Q: What does r2SCAN+rVV10 with PBEsol's Born charges and ε∞ give for Ruddlesden-Popper Ba3Ti2O7 ((001) film at 0% biaxial strain, space group Fmm2, the ideal Ruddlesden-Popper cell's axes a ≤ b, single domain at 0 K and fixed strain) (remark: this method missed its lab check; functionals disagree on how polar it is; the cell is polar, so this may be a frozen ferroelectric's response)?
A: The orientationally averaged static dielectric constant is 48.0, the static relative permittivity along the film normal is 27.6, the static κ along the a axis is 58.2, the static dielectric constant along b is 58.2 and the εc(0) is 27.6.

Q: What does r2SCAN on HSE06 geometries give for a N–H defect pair (N_{O}–H_{i}) in zircon-type hafnium silicate (charge -1, spin 1/2, about C1 symmetry, nucleus: O with 1 Si at 1.60 Å and 2 Hf at 2.18 to 2.22 Å, 2.18 Å from the atom with the most spin) (remark: this charge is never the stable one; in a test radical the isotropic part was over 25% off the all-electron value)?
A: The isotropic hyperfine interaction with the oxygen-17 nucleus is 2.52 MHz and the anisotropic ¹⁷O hyperfine coupling constant b (A∥ = a + 2b) is -1.04 MHz.

Q: What does LC-ωPBE-D3(BJ)/SMD//B3LYP-D4 give for Ga–P bond cleavage in Ga(OH)2(H2O)-PH2 (a cluster model of GaP) by HF in aqueous solution (explicit solvation by 4 extra H2O, etchant conc. 1 M, alternate mechanism to the lowest found, via initial addition of the new ligand to the metal) (remark: this method missed its lab check; the metal has fewer neighbors than in many solids, so may react far more easily than its film; the metal may hold too few waters; ωB97M-V's barriers on metals are below measured ones)?
A: The Gibbs free energy barrier at 25 °C (largest rise from the reactants or any preceding minimum) is 62.3 kJ/mol.

Q: What does HSE06 give for the Ar interstitial (Ar_{i}) in β-silicon nitride (ground-state configuration along the migration path) (remark: not checked against measurements)?
A: The defect relaxation volume for q = 0 is 5.1 Å3.